| Compound | Symmetry | Functional | Result |
|---|---|---|---|
| PtCuAsSe2 | Cmc21 | r2SCAN | interband imaginary permittivity ε″ at 3 eV 12; interband imaginary permittivity ε″ at 5 eV 8.2 |
| Ti2Ni2Zn3 | R-3m | r2SCAN | interband imaginary permittivity ε″ at 3 eV 14; interband imaginary permittivity ε″ at 5 eV 9.9 |
| Y4Se2S | R-3m | r2SCAN+rVV10 | interband imaginary permittivity ε″ at 3 eV 3.6; interband imaginary permittivity ε″ at 5 eV 5.7 |
| ZnWTa2 | P4/mmm | r2SCAN | interband imaginary permittivity ε″ at 0.5 eV 44; interband imaginary permittivity ε″ at 0.75 eV 33; interband imaginary permittivity ε″ at 1 eV 35; interband imaginary permittivity ε″ at 1.25 eV 35; interband imaginary permittivity ε″ at 1.5 eV 36; interband imaginary permittivity ε″ at 2 eV 31 |